{"formula": "Ni3Au4", "sg": "I4/mmm", "xc": "PET-OMat-S (machine-learned potential)", "elastic stiffness coefficient c44 [GPa]": 57.93, "polycrystalline Poisson's ratio ν (Hill average)": 0.410, "isotropic aggregate V_P [km s⁻¹]": 3.536, "shear sound speed (polycrystalline) [km s⁻¹]": 1.379, "Debye temperature (elastic) [K]": 189.4}
{"formula": "tetragonal GdGe2Ni2", "sg": "I4/mmm", "xc": "BEEF-vdW", "magnetization M [μ_B/atom]": 1.4}